Computed values

| compound | symmetry | case | functional | result |
|---|---|---|---|---|
| CLa6N2O3 | C2/m | - | r2SCAN+D3(BJ)-ATM | DOS within ~0.4 eV of EF 0.240 states/eV per atom |
| GeSi | P-6m2 | neutral Ge vacancy (site 2 of 3), 36-atom cell, Ge-rich | PET-OMat-S (machine-learned potential) | formation enthalpy 3.28 eV |